DFT results

orthorhombic Pt3Ge2 (platinum germanide) (space group Cmcm), (110)-oriented surface by r²SCAN (remark: on (110), next to Pt) → dissociative adsorption barrier of gas-phase CH4 (r2SCAN) 1.396 eV, E_FS(CH4 dissociation, adjacent fragments, r²SCAN) 0.79 eV, r2SCAN TS energy for CH4 dissociation relative to the gas-phase molecule and clean surface 1.40 eV
A15 Nb3Sn (space group Pm-3n), (110) surface by r²SCAN (remark: on the first side of (110), next to Nb) → dissociative adsorption barrier of gas-phase CH4 (r2SCAN) 0.074 eV, energy barrier for CH4 dissociation from the molecularly adsorbed state (r²SCAN) 0.42 eV, r2SCAN TS energy for CH4 dissociation relative to the gas-phase molecule and clean surface 0.07 eV, E_FS(CH4 dissociation, adjacent fragments, r²SCAN) -0.94 eV
hexagonal Tb3Au2In3 intermetallic (space group P-62m), (10-10)-oriented surface by r²SCAN (remark: on (10−10), C next to Tb, H to In and Tb) → dissociative adsorption barrier of gas-phase CH4 (r2SCAN) 0.675 eV, energy barrier for CH4 dissociation from the molecularly adsorbed state (r²SCAN) 0.78 eV, r2SCAN TS energy for CH4 dissociation relative to the gas-phase molecule and clean surface 0.67 eV, E_FS(CH4 dissociation, adjacent fragments, r²SCAN) -0.43 eV
tetragonal Mg2Zr2Ti intermetallic (space group I4/mmm), (001)-oriented surface by r²SCAN (remark: on (001), next to Mg) → dissociative adsorption barrier of gas-phase CH4 (r2SCAN) 1.71 eV, r2SCAN TS energy for CH4 dissociation relative to the gas-phase molecule and clean surface 1.71 eV
monoclinic Lu4MnS7 (lutetium manganese sulfide) (space group Cm), (101)-oriented surface by r²SCAN (remark: on the second side of (101), C next to Lu, H to S) → dissociative adsorption barrier of gas-phase CH4 (r2SCAN) 1.822 eV, E_FS(CH4 dissociation, adjacent fragments, r²SCAN) 1.70 eV, r2SCAN TS energy for CH4 dissociation relative to the gas-phase molecule and clean surface 1.82 eV
CsGaTe2 (space group C2/c), (100) surface by r²SCAN (remark: on (100), C next to Ga, H to Te) → dissociative adsorption barrier of gas-phase CH4 (r2SCAN) 2.688 eV, energy barrier for CH4 dissociation from the molecularly adsorbed state (r²SCAN) 2.79 eV, r2SCAN TS energy for CH4 dissociation relative to the gas-phase molecule and clean surface 2.69 eV, E_FS(CH4 dissociation, adjacent fragments, r²SCAN) 1.84 eV
Cu2Sb-type manganese aluminum germanide(001) surface by r²SCAN (remark: on (001), C next to Al, H to Al and Ge) → dissociative adsorption barrier of gas-phase CH4 (r2SCAN) 1.166 eV, r2SCAN TS energy for CH4 dissociation relative to the gas-phase molecule and clean surface 1.17 eV
monoclinic Cd2Mn3O8 (cadmium manganese oxide) (space group C2/m), (100)-oriented surface by r²SCAN (remark: on (100), C next to Cd, H to Cd and O) → dissociative adsorption barrier of gas-phase CH4 (r2SCAN) 0.94 eV, energy barrier for CH4 dissociation from the molecularly adsorbed state (r²SCAN) 1.13 eV, r2SCAN TS energy for CH4 dissociation relative to the gas-phase molecule and clean surface 0.94 eV
CuGeAsTe (space group I212121), (112) surface by r²SCAN (remark: on the AsTe side of (112), C next to As, H to As and Cu) → dissociative adsorption barrier of gas-phase CH4 (r2SCAN) 1.477 eV, energy barrier for CH4 dissociation from the molecularly adsorbed state (r²SCAN) 1.53 eV, r2SCAN TS energy for CH4 dissociation relative to the gas-phase molecule and clean surface 1.48 eV, E_FS(CH4 dissociation, adjacent fragments, r²SCAN) -0.11 eV
orthorhombic Y2Ru intermetallic (space group Pnma), (001)-oriented surface by r²SCAN (remark: on (001), C next to Ru and Y, H to Ru) → dissociative adsorption barrier of gas-phase CH4 (r2SCAN) 0.588 eV, energy barrier for CH4 dissociation from the molecularly adsorbed state (r²SCAN) 0.74 eV, r2SCAN TS energy for CH4 dissociation relative to the gas-phase molecule and clean surface 0.59 eV